First-principles data

formula  space group  case  theory  remark  solution energy relative to the elemental solute [eV]
1T-VSe2  P-3m1  dilute solid solution of aluminum  r2SCAN+rVV10  it replaces V; with a chemical potential of -2.55 eV for the replaced atom  -1.89
Cu2GeS3  Imm2  dilute solid solution of gallium  r2SCAN  it replaces Ge; with a chemical potential of 0.0 eV for the replaced atom  -1.29
PtTe  R-3m  dilute solid solution of tin  r2SCAN+rVV10  it replaces Te; with a chemical potential of -0.73 eV for the replaced atom  -0.51
TiTaN2  P4/mmm  dilute O solute on N's site  r2SCAN  with a chemical potential of -2.33 eV for the replaced atom  -3.86
C15 TiCo2  Fd-3m  dilute solid solution of copper  r2SCAN  it replaces Ti; with a chemical potential of -0.82 eV for the replaced atom  -0.10
pyrochlore Bi2Ir2O7  -  dilute solid solution of germanium  r2SCAN  it replaces Bi; with a chemical potential of -1.61 eV for the replaced atom  -2.85
khatyrkite (CuAl2)  -  dilute solid solution of scandium  r2SCAN  it replaces Al; with a chemical potential of 0.0 eV for the replaced atom  -0.95
WGe2  Pnma  dilute solid solution of antimony  r2SCAN  it replaces Ge; with a chemical potential of 0.0 eV for the replaced atom  0.79
Chevrel-phase Mo3S4  -  dilute solid solution of tin  r2SCAN  it replaces S; with a chemical potential of -1.47 eV for the replaced atom  0.77
MnGa4  Im-3m  dilute Cu solute  r2SCAN  it replaces Ga; with a chemical potential of -0.08 eV for the replaced atom  0.52
AlTi3N4  Pm-3m  dilute solid solution of zirconium  r2SCAN  it replaces Al; with a chemical potential of -2.23 eV for the replaced atom  -4.88
TbRhZn  Pnma  dilute Mo solute  r2SCAN  it replaces Zn; with a chemical potential of -0.47 eV for the replaced atom  1.34